{"formula": "amorphous InGaZnO4", "case": "Zn atom (bonded to 5 O; 3.93 Å from the defect) at an O vacancy (charge 0; the missing O was bonded to 1 In, 1 Ga and 2 Zn; nearest metals Ga at 1.8 Å, In at 2.3 Å, Zn at 2.5 Å, Zn at 2.5 Å and Zn at 3.2 Å)", "xc": "LAK on r2SCAN geometries", "remark": "such values missed their lab check; a learned potential made the glass; the sign means little, as η is near 1", "C_Q(⁶⁷Zn) [MHz]": -15.6}